| Formula | Symmetry | Case | experimental value | Theory | Remark | Result |
|---|---|---|---|---|---|---|
| filled beta-cristobalite-type CsTaN₂ | #227 | - | - | optB88-vdW | doubtful | hole effective mass (harmonic mean over directions) 0.486 m₀ |
| KAgCu₂Br₄ | #23 | - | - | PET-OMat-S (machine-learned potential) | - | polycrystalline shear modulus in the Voigt-Reuss-Hill approximation 4.28 GPa; Young's modulus E in the Hill approximation 11.25 GPa; Poisson's ratio (Voigt–Reuss–Hill average) 0.314; longitudinal sound velocity v_l (polycrystalline) 1.981 km s⁻¹; polycrystalline transverse sound velocity 1.031 km s⁻¹; Debye temperature from elastic wave velocities 109.8 K |
| KLi2Sb | Fm-3m | - | - | DFT (PBEsol) | - | elastic stiffness constant C44 11.83 GPa; Poisson's ratio (Voigt–Reuss–Hill average) 0.250; longitudinal sound velocity v_l (polycrystalline) 3.856 km s⁻¹; polycrystalline transverse sound velocity 2.225 km s⁻¹; Debye temperature from elastic wave velocities 260.0 K |
| Hf₂SnSe₆ | #164 | +1.5% biaxial strain in the (0001) plane | - | rVV10 | - | E(ε) − E(0) 4.433 meV atom⁻¹; average of the two in-plane principal stresses (tension taken as positive) 1.761 GPa |
| Ti₂AlC | #160 | - | - | optB88-vdW | doubtful: it includes the strain energy of another functional's geometry | enthalpy of formation -0.8 eV atom⁻¹ |
| TaW₂B₆ | #166 | -1% uniaxial strain along [11-20] | - | DFT (PBEsol) | without LO-TO splitting | highest optical phonon frequency at Γ 916 cm⁻¹ |
| IrPt4 | I4/m | -2% uniaxial strain along [110] | - | HSE06 hybrid DFT | - | wavenumber of the lowest-lying optical phonon at the Brillouin zone centre (negative if imaginary) 86.51 cm⁻¹ |
| NaNO₂ | #5 | - | NaNO2 (Imm2): formation enthalpy = -358.65 kJ/mol (298 K) | HSE06 hybrid DFT | doubtful: it relaxed to a cell whose proportions differ from the given one's by over 8% | enthalpy of formation -0.8 eV atom⁻¹ |
| Pd₂LiCd₅ | #65 | - | - | DFT (PBEsol) | - | cell volume per atom 17 Å^3/atom |
| MgHg₄S₄Se | #160 | -0.8% biaxial strain in the (0001) plane | - | CHGNet 0.3.0 (machine-learned potential) | - | wavenumber of the lowest-lying optical phonon at the Brillouin zone centre (negative if imaginary) 16.05 cm⁻¹ |
| AgYPd₂ | #123 | - | - | PET-OMat-S (machine-learned potential) | - | cell volume per atom 19 Å^3/atom |
| hexagonal Mn₃Ge | #194 | -2.4% biaxial strain in the (11-20) plane | - | r2SCAN meta-GGA | - | cell volume per atom 14 Å^3/atom |